kagome KSb5V3 was studied in rVV10, where its N(E) within ~0.4 eV of E_F equals 0.622 states/eV per atom.
Ga(Mg) (site 2 of 2) in magnesium mercury sulfide Mg3HgS4 (Pmn21) (sublattice concentration 1/12) was studied in HSE06 (remark: doubtful: it includes the strain energy of another functional's geometry), where its substitutional energy equals 2.96 eV.
A (110) slab of AgCu6 intermetallic (Immm) (thickness t = 4.2 Å) was studied in r2SCAN+SOC, where its work function Φ equals 4.70 eV.
SrGa2S4 (I422) was studied in PBEsol+D3(BJ), where its V/N equals 22.1 A^3/atom.